formula  symmetry  method  result
SrYAl4  I-4m2  DFT-r2SCAN  unit cell dimension a 4.368 Å; lattice parameter c 15.63 Å; density ρ 3.168 g/cc; mean distance to the closest neighbouring atom 2.801 Å
In4As3Sb  R3m  DFT-r2SCAN  unit cell dimension a 4.399 Å; lattice parameter c 43.16 Å; density ρ 5.549 g/cc; mean distance to the closest neighbouring atom 2.665 Å; shortest As–neighbor distance in the first coordination shell 2.638 Å; longest As–neighbour distance in the first coordination sphere 2.676 Å
indium(II) oxide (InO)  I4/mmm, no. 139  DFT-r2SCAN  unit cell dimension a 3.923 Å; lattice parameter c 9.514 Å; density ρ 5.935 g/cc; mean distance to the closest neighbouring atom 2.198 Å; shortest In–neighbor distance in the first coordination shell 2.198 Å; longest In–neighbour distance in the first coordination sphere 2.198 Å
BeCu2GeS4  I-42m, no. 121  DFT-r2SCAN  unit cell dimension a 5.072 Å; lattice parameter c 10.66 Å; density ρ 4.079 g/cc; mean distance to the closest neighbouring atom 2.189 Å; avg. distance from S to its 4 NNs 2.236 Å